Simulation summary

- OH adsorbed on AlN(10-10) carrying a single NH2 on every top-layer Al and a single H on every top-layer N, molecular adsorption, coverage 1.08 nm⁻²: ωB97M-V//r²SCAN+rVV10 (remark: not checked against measurements) ΔE_ads (negative means binding) -0.55 eV
- CH2CO adsorbate on the Al/Ru-terminated RuAl(110) facet: rev-vdW-DF2 (remark: this method missed its lab check; some starts fell apart, so it may be short-lived) binding energy to the surface (negative if bound) -2.13 eV, formation energy w.r.t. CH4(g) + H2O(g) + H2(g) 1.73 eV
- AsH3 adsorbed on bare hexagonal La2O3(0001), molecular adsorption, coverage 0.83 nm⁻²: ωB97M-V//r²SCAN+rVV10 (remark: not checked against measurements) ΔE_ads (negative means binding) -0.38 eV
- Ir(C2H4)2(acac) adsorbed on Ir(111) precovered with 7.4 O per nm², 1.61 nm² cell, acac: acetylacetonate: rev-vdW-DF2 (remark: this method missed its lab check on clean surfaces) binding energy to the surface (negative if bound) -1.64 eV